First-principles data

K2Y2ZrS6 (space group C2/m) | r²SCAN+rVV10 | mean Bader basin volume (K): 21.5 Å³ | mean Bader basin volume (Y): 14.3 Å³ | mean Bader basin volume (Zr): 12.5 Å³ | mean Bader basin volume (S): 33.4 Å³
Al3C3Sc4Ta2 (space group C2/c) | r²SCAN | states at Fermi level with spin-orbit coupling: 0.46 per eV per atom | cohesive energy with spin-orbit coupling: 6.02 eV/atom
Ba2PPd6Pt (space group C2/m) | r²SCAN | volume: 21.2 Å³ per atom
La4Y5 (space group I4/mmm) | r²SCAN | net moment: 0.22 μB per atom
GaIr3Zn2 (space group Cmmm), Mössbauer hyperfine parameters of 193Ir | r²SCAN | mean isomer shift against Ir metal: -1.21 mm/s
Hf (space group Cmcm) | r²SCAN | absorption of a small sphere in water (400 to 700 nm): 13 μm²/μm³ | absorption of a small sphere in water (700 to 1350 nm): 4.7 μm²/μm³
AsNi8Si2 (space group C2/m) | r²SCAN | width of hyperbolic range: 0.00 eV | mean interband ε2 from 800 to 2500 nm: 37
I6MnPb2 (space group P-31m) | r²SCAN+U+rVV10 shifted to the HSE06 gap | refractive index at 589 nm (across c): 2.58 | refractive index at 589 nm (along c): 2.45